Computed values

hexagonal Ta5MoN6 [P-6m2], +1.2% biaxial strain in the (0001) plane by DFT-r2SCAN → volume 10.9 Å³/atom
trigonal ZrGe2SiO8 [P3m1] by rigid-ion Morse (force field) → volume 22.5 Å³/atom
tetragonal Ti2AgCu [P4mm], +0.75% biaxial strain in the (001) plane by EAM (force field) (remark: doubtful: it relaxed to a cell whose proportions differ from the given one's by over 8%) → volume 16.5 Å³/atom
orthorhombic PbBiFeTiO6 [Imm2], -1.5% biaxial strain in the (100) plane by DFT-r2SCAN → volume 13.0 Å³/atom